* NaLiVF6 (P312): OFR2 density of states within about 0.2 eV of the Fermi level 0.851 states/eV per atom, spin polarisation near the Fermi level 100 %, largest spin moment on one atom 0.987 μB
* AgCu2AsS4 (Pmn21): MACE-MPA-0 (machine-learned potential) formation energy -0.17 eV/atom
* Ge4SPoTe2 (Fmm2): revTPSS (remark: doubtful: the gap is so narrow that the bands may be crossed or inverted) calculated band gap 0.13 eV
* Ni2AuCuSn4 (P312): PBEsol volume 18.4 Å³/atom